First-principles data

PET-MAD-S 1.6 (machine-learned potential) gives LaPd2As2 [I4/mmm] a mean atomic volume of 19.5 A^3/atom. DFT (PBE) gives NdNi2Ge2 [I4/mmm] a net magnetic moment μ of 0.72 μB/atom.